PCl₃ on the (0001) face of low-quartz SiO₂ bearing 9.7 geminal silanol groups per nm², molecular adsorption, coverage 0.70 nm⁻² | r2SCAN+rVV10 | surface preparation energy (distortion to the adsorption geometry): 0.01 eV | adsorbate distortion energy: 0.00 eV | adsorbate-surface interaction energy E_int at the adsorbed geometry: -0.37 eV | E_ads,nl (nonlocal dispersion part of the adsorption energy): -0.22 eV | change in zero-point vibrational energy on adsorption: 0.01 eV | ω_max of the adsorbate (harmonic): 499 cm⁻¹
Si₂H₆ at the mono-H-terminated Si(110) surface, one H per topmost Si, molecular adsorption, coverage 0.80 nm⁻² | r2SCAN+rVV10 | surface preparation energy (distortion to the adsorption geometry): 0.00 eV | adsorbate distortion energy: 0.00 eV | adsorbate-surface interaction energy E_int at the adsorbed geometry: -0.22 eV | E_ads,nl (nonlocal dispersion part of the adsorption energy): -0.17 eV
TiCl₄ on hydroxylated α-Al₂O₃ (1-102) with 4.1 on-top OH and 4.1 bridging OH groups per nm², molecular adsorption, coverage 0.82 nm⁻² | r2SCAN+rVV10 (remark: a bond of the surface opens) | surface preparation energy (distortion to the adsorption geometry): 2.45 eV | adsorbate distortion energy: 3.18 eV | adsorbate-surface interaction energy E_int at the adsorbed geometry: -8.22 eV | E_ads,nl (nonlocal dispersion part of the adsorption energy): -0.63 eV | change in zero-point vibrational energy on adsorption: 0.05 eV | ω_max of the adsorbate (harmonic): 418 cm⁻¹